{"compound": "Nb₄CN", "space_group": "P3̄m1, No. 164", "method": "vdW-DF-C09", "DOS near E_F (about ±0.2 eV) [states/eV per atom]": 0.408}
{"compound": "Y₂ScInO", "space_group": "P4/mmm, No. 123", "method": "r2SCAN", "DOS near E_F (about ±0.2 eV) [states/eV per atom]": 0.691}